First-principles data

cubic perovskite BaTiO3 by DFT (PBEsol) → lattice parameter a 3.972 Å, ρ 6.179 g/cm^3, mean NN distance 2.151 Å, average distance d_avg from Ba to the 12 nearest atoms 2.809 Å; vs measured: a = 3.98 Å (perovskite (E2_1), indexed as cubic perovskite type), density 6 g/cm³ (cubic perovskite, approximate)
pyrite-type PbO2 (Pa-3, #205), Pt_Pb center, 1 in every 8 substituted by r²SCAN+rVV10 → substitution energy E_sub 1.2 eV
cubic HfIrCu4 (F-43m, #216) by DFT-LDA → average DOS within approximately ±0.4 eV of the Fermi level 0.586 states/eV per atom
orthorhombic ordered K0.2Na0.8I (Immm, #71) by HSE12 → calculated minimum direct band gap 4.878 eV
orthorhombic MgZn2S2Se(100) slab (Imm2, #44), film thickness 9.7 Å by r²SCAN+D3(BJ) → electron affinity χ 3.2 eV
orthorhombic MoSSe (Pnnm, #58), two-dimensional (2D) nanosheet, 3 monolayers by rVV10 → energy of cleavage 0.5 J/m²
tetragonal HfRhPtAl (I-4m2, #119), Si_Al center, 1 in every 8 substituted by OFR2 → substitution energy E_sub 1.0 eV
orthorhombic Zr2NiSi3 (Fmmm, #69), Ta_Zr center (next to 2 Ni and 10 Si), 1 in every 8 substituted by HSE12s+SOC → average DOS within approximately ±0.4 eV of the Fermi level 0.220 states/eV per atom
monoclinic FeNb2O6(001) slab (C2/m, #12), film thickness 6.0 Å by DFT (PBEsol) → ionization potential (IP) 3.4 eV
orthorhombic AgHS (Aem2, #39), two-dimensional (2D) nanosheet, 2 monolayers by r²SCAN+D3(BJ) → electron affinity χ 3.5 eV
BaCu2In (R-3m), (11-20) surface, 4.5 Å film by r²SCAN+SOC → calculated electronic band gap 0.0 eV
cubic CaLu2O4 (Fd-3m, #227), neutral V_Lu center, 28-site supercell by r2SCAN meta-GGA → total spin moment m_s of the cell 3 μ_B, maximum local spin moment 0.449 μ_B